Calculated properties

Within PBEsol+DMFT, LaCo4B (space group P6/mmm) is found to have a largest persistent d-electron local moment in the paramagnet of 1.128 Bohr magnetons and a largest instantaneous d-shell magnetic moment of 1.694 Bohr magnetons.
hexagonal Mg₂FeGa₃ (space group No. 194) was studied in PBEsol+DMFT, where its largest persistent d-electron local moment in the paramagnet equals 0.786 Bohr magnetons, its largest instantaneous d-shell magnetic moment equals 1.873 Bohr magnetons and its QP mass enhancement equals 1.677.
Bromine replacing fluorine (Br(F)) (site 2 of 3) in monoclinic CaCrF₅ (space group No. 15) (substitution level 1/20) was studied in PBEsol+DMFT, where its largest persistent d-electron local moment in the paramagnet equals 2.962 Bohr magnetons and its largest instantaneous d-shell magnetic moment equals 3.066 Bohr magnetons.
Within PBEsol+DMFT, aluminum replacing mercury (Al(Hg)) in rhombohedral Hg₂NiTeO₆ (space group No. 148) (substitution level 1/8) (remark: not the ground state) is found to have a largest persistent d-electron local moment in the paramagnet of 1.880 Bohr magnetons and a largest instantaneous d-shell magnetic moment of 1.916 Bohr magnetons.